First-principles data

compound; symmetry; functional; result
Mg3Ni2; R-3; DFT (r2SCAN); compression modulus 68 GPa
UVB4; Pbam; DFT (r2SCAN); unsigned on-site spin magnetic moment (U, w/ SOC) 1.24 μ_B